Calculated properties

Task: estimate the HSE06 result for AlIn<sub>5</sub>P<sub>6</sub> (P-31m, #162).
Answer: bulk modulus 90 GPa

Task: estimate the MACE-MPA-0 (machine-learned potential) result for In<sub>6</sub>AlAs<sub>6</sub>Sb (R3m, #160).
Answer: bulk modulus 50 GPa

Task: estimate the PBEsol result for Al4P2AsSb (P-4m2).
Answer: bulk modulus 73 GPa

Task: estimate the optB88-vdW result for NiSnGe (F-43m).
Answer: bulk modulus 90 GPa